Calculated properties

Compound	Symmetry	System	Functional	Result
Ba3SrZr2O8	Amm2	uniaxial [001] strain of -1.5%	rigid-ion Morse (force field)	energy relative to the unstrained cell 2.201 meV/atom; uniaxial stress, positive in tension -2.858 GPa
Bi2GaInS6	P-6m2	uniaxial [0001] strain of +3%	SevenNet-0 (machine-learned potential)	energy relative to the unstrained cell 3.584 meV/atom; uniaxial stress, positive in tension 1.537 GPa
Li2TiWO6	R3	uniaxial [0001] strain of -2.4%	PBE	energy relative to the unstrained cell 3.868 meV/atom; uniaxial stress, positive in tension -4.740 GPa
In5P2As3	R3m	+0.75% biaxial strain in the (11-20) plane	PBEsol	energy relative to the unstrained cell 1.035 meV/atom; mean in-plane stress, positive in tension 0.838 GPa
D022 niobium trialuminide	I4/mmm	ε_biax = +0.75% in the (001) plane	MACE-MPA-0 (machine-learned potential)	energy relative to the unstrained cell 2.064 meV/atom; mean in-plane stress, positive in tension 2.800 GPa
SrPbSiGeO6	Pmmm	+1.5% biaxial strain in the (001) plane	PBE+D3(BJ)	energy relative to the unstrained cell 6.236 meV/atom; mean in-plane stress, positive in tension 5.782 GPa
CaAgGe	P-62m	ε_biax = +1.5% in the (0001) plane	SevenNet-l3i5 (machine-learned potential)	energy relative to the unstrained cell 1.738 meV/atom; mean in-plane stress, positive in tension 0.818 GPa
α-alane	-	uniaxial [0001] strain of +1%	r2SCAN	energy relative to the unstrained cell 0.141 meV/atom; uniaxial stress, positive in tension 1.176 GPa
Co3Ni2Si10	I4/mmm	-1.6% biaxial strain in the (110) plane	MACE-MPA-0 (machine-learned potential)	energy relative to the unstrained cell 4.019 meV/atom; mean in-plane stress, positive in tension -3.103 GPa
sodium peroxide	P-62m	-2.4% biaxial strain in (11-20), no Poisson relaxation	MACE-MPA-0 (machine-learned potential)	energy relative to the unstrained cell 6.521 meV/atom; mean in-plane stress, positive in tension -3.488 GPa
MgZnO2	P3m1	ε_biax = -3% in the (10-10) plane	rigid-ion Morse (force field)	energy relative to the unstrained cell 20.56 meV/atom; mean in-plane stress, positive in tension -12.43 GPa
Fe2CoNiB4	Pm	ε_biax = +2% in the (010) plane	MACE-MPA-0 (machine-learned potential)	energy relative to the unstrained cell 5.313 meV/atom; mean in-plane stress, positive in tension 5.348 GPa
PdAuSn8	C222	+1.12% shear deformation between [001] and [100]	PET-OMAD-S (machine-learned potential)	energy relative to the unstrained cell 0.337 meV/atom; shear stress 0.401 GPa
Ag3Al5	P4/mmm	ε_biax = +1% in the (001) plane	PET-OMAD-S (machine-learned potential)	energy relative to the unstrained cell 1.676 meV/atom; mean in-plane stress, positive in tension 1.596 GPa
Sn2GeSi	P-4m2	-1% uniaxial strain along [110]	PBE	energy relative to the unstrained cell 0.505 meV/atom; uniaxial stress, positive in tension -0.559 GPa
SnSi5	C2/m	ε_biax = -3% in the (100) plane	LDA	energy relative to the unstrained cell 20.24 meV/atom; mean in-plane stress, positive in tension -4.700 GPa